Computed values

Q: What does ωB97M-V//r2SCAN+rVV10 give for tetrakis(dimethylamido)hafnium adsorbed on a full inhibitor layer of pivalic acid (bound by tBuCOOH + OH* → C5H9O2* + H2O; 2.8 per nm²), less one molecule per cell, on amorphous SiO2 with 4.1 OH per nm² (1.45 nm² cell) (remark: not checked against measurements; one patch of a glass that a learned potential made; the slab has a lower form)?
A: The molecular adsorption energy (negative if bound) is -1.08 eV.